- AlInPSb [No. 160], neutral vacancy on the P sublattice (V<sub>P</sub>), 28-atom cell: B3LYP (remark: doubtful: the step to a band edge, which was taken from another method's bands, may not hold here) theoretical widest gap near the Fermi level 0.518 eV, theoretical gap between filled and empty levels 0.518 eV
- orthorhombic tridymite (SiO<sub>2</sub>) [No. 20]: HSE06 theoretical widest gap near the Fermi level 7.380 eV, theoretical gap between filled and empty levels 7.380 eV [experiment: SiO2 (amorphous, fused silica): band gap 8.9 eV]
- AlInSc<sub>2</sub>N<sub>4</sub> [No. 10], Pb substituting for In (Pb<sub>In</sub>), 1 in 4: PBE theoretical widest gap near the Fermi level 1.331 eV, theoretical gap between filled and empty levels 0.000 eV
- ordered Mg<sub>0.5</sub>Zn<sub>0.5</sub>O [No. 187]: HSE06 theoretical widest gap near the Fermi level 2.965 eV, theoretical gap between filled and empty levels 2.965 eV [experiment: Mg0.5Zn0.5O (alloy): band gap 4.5 eV (film, metastable solid solution)]
- GeSi<sub>5</sub>C<sub>6</sub> [No. 156], B substituting for C (B<sub>C</sub>) (site 5 of 6), 1 in 24: PBE theoretical widest gap near the Fermi level 1.421 eV, theoretical gap between filled and empty levels 0.000 eV
- matlockite-type SrFCl, Pb substituting for Sr (Pb<sub>Sr</sub>), 1 in 8: HSE06@PBE theoretical widest gap near the Fermi level 6.517 eV, theoretical gap between filled and empty levels 6.517 eV
- InScSi<sub>2</sub>O<sub>7</sub> [No. 5], Sn substituting for In (Sn<sub>In</sub>), 1 in 4: PBE0 theoretical widest gap near the Fermi level 2.977 eV, theoretical gap between filled and empty levels 1.942 eV, net spin moment of the cell 1 μB, largest spin moment on one atom 0.180 μB
- PtSn<sub>2</sub>S<sub>4</sub>Se<sub>2</sub>, two-dimensional structure: HSE06 theoretical widest gap near the Fermi level 2.334 eV, theoretical gap between filled and empty levels 2.334 eV